First-principles data

K2O4W (space group #12)
functional: r2SCAN+rVV10
ΔE_f: -2.39 eV atom⁻¹
measured: formation enthalpy = -1581 kJ/mol

Dy4Se7 (space group #7)
functional: r2SCAN meta-GGA
remark: 4f moments left out
net magnetization: 0.00 μ_B/atom

AgCuGaInTe4 (space group #82), neutral missing Ag atom (v(Ag))
functional: r2SCAN+rVV10
change in total cell magnetization due to one vacancy: 0.00 μB

In5Mg2Rh (space group #123)
functional: r2SCAN meta-GGA
volume per atom: 22.0 Å^3/atom

CGaTi6 (space group #148), C self-interstitial (C(i))
functional: r2SCAN meta-GGA
interstitial carbon binding energy: 1.11 eV
change in cell volume induced by one extra carbon atom: 6.2 Å^3
change in total magnetic moment of the cell on adding one C atom: -7.56 μB

GdBiCr2O8 (space group Imm2), (110) surface
functional: r2SCAN+U
γ_surf: 0.52 J m-2

B3CHf3 (space group #63)
functional: r2SCAN+rVV10
calculated density: 11.97 g/cm³
energy relative to competing phases: 36 meV/atom
E_coh per atom: 7.68 eV atom⁻¹
DOS at the Fermi level: 0.25 per eV per atom

pyrochlore O7Ti2Y2
functional: r2SCAN+rVV10
calculated density: 5.01 g/cm³
energy relative to competing phases: 9 meV/atom
E_coh per atom: 7.21 eV atom⁻¹
measured: density = 5030 kg/m³